Crystal & Space group & Case & Theory & Remark & Result \\
\hline
a Ge dangling bond (backed by two Ge and one O) near the interface of HfO2 on Ge(001) & - & 0.3 Å into the Ge from interface 2, the lower (001) face of Ge against HfO2 & TASK & one site in one model; the same calculation in HSE06 failed its lab check on Si and SiC & (0/-1) charge transition level above the Ge VBM 0.05 eV \\
a-InGaZnO (In:Ga:Zn = 5:1:3) & - & O atom (bonded to 2 In and 2 Zn; 2.61 Å from the defect) at interstitial H (charge -1; as H on metal; nearest metals In at 1.8 Å, Zn at 1.9 Å, In at 2.7 Å, Zn at 2.8 Å and Zn at 3.6 Å) & LAK on r2SCAN geometries & such values missed their lab check; a learned potential made the glass; usually not the lowest form at this charge & NQCC C_Q for ¹⁷O 2.44 MHz \\
TiSi2 (titanium disilicide) & Fddd, No. 70 & randomly distributed O interstitials, concentration of 6.2 per 100 host sites, no thermal vibrations, isotropic average & LDA + Kubo-Greenwood on PBEsol geometries & not checked against measurements; the interstitials may not be on their most stable site; another site could change it twofold or more & residual resistivity ρ0 137 μΩ-cm; concentration-normalised residual resistivity of the defects 22 μΩ cm per % of sites \\
amorphous In-Ga oxide (In:Ga = 3:1) & - & Ga atom (bonded to 5 O; 3.51 Å from the defect) at interstitial H (charge -1; as a hydroxyl; nearest metals In at 2.6 Å, Ga at 2.6 Å, In at 2.8 Å, In at 2.8 Å and In at 3.1 Å) & r²SCAN & such values missed their lab check; a learned potential made the glass; it may ionize in a larger cell; metals trap two of the electrons, and in HSE06 such forms are almost never as stable as charge +1; includes a lasting rearrangement of the glass & ⁷¹Ga quadrupolar coupling constant C_Q 7.8 MHz; EFG tensor asymmetry 0.23 \\
amorphous SiO2 with 4.1 OH per nm² & - & etch step (*O)3Si(OH) + HF(g) → (*O)3SiF + H2O(g) (HF replacing OH, with a neighbouring group of the surface as the proton's relay), at a site where one Si atom starts bonded to O at 1.60, O at 1.63, O at 1.64, O at 1.64 Å, 1.45 nm² cell & r2SCAN+rVV10 & this method missed its lab check on barriers; one patch of a glass that a learned potential made; one site of one small amorphous model; the surface is metastable, as it has a lower form & forward activation barrier starting from the adsorbed reactant 1.46 eV; transition-state energy relative to the separated reactants 0.81 eV; reverse activation energy from the adsorbed products 1.45 eV \\
amorphous In-Ga-Zn oxide (In:Ga:Zn = 1:1:2) & - & O atom (neighbours Zn at 1.83 Å (which has 3 O), Ga at 1.85 Å (4 O), Zn at 1.95 Å (5 O); 3.5 Å from the defect) at an O vacancy holding one H (charge +1; as H on metal; the missing O was bonded to 1 Ga and 2 Zn; nearest metals Ga at 1.8 Å, Zn at 2.0 Å, Zn at 2.5 Å, Zn at 3.5 Å and Zn at 3.7 Å) & r2SCAN ΔSCF & not checked against measurements; a learned potential made the glass; without the cell's charged background, about 0.2 eV higher per unit of positive charge & XPS chemical shift ΔEb of the O 1s level relative to its mean in the defect-free film -0.13 eV \\
Si dangling bond (backed by two O and one Si) with P in place of the Si near the interface of SiO2 on Si(110) & - & 1.4 Å into the a-SiO2 from interface 1 & HSE & one site in one model; this method missed its lab check & isotropic P-31 hyperfine coupling of the atom with the largest spin density, charge state +1 927.5 MHz \\
an isolated pair of neutral Cl and Fe atoms & - & lowest electronic state found, relative to the separate atoms & scalar-relativistic CCSD(T) & not checked against measurements; less sure, as one determinant describes the pair poorly & pair potential V(r) at r = 1.6 Å 0.979 eV; pair potential V(r) at r = 1.8 Å -1.970 eV \\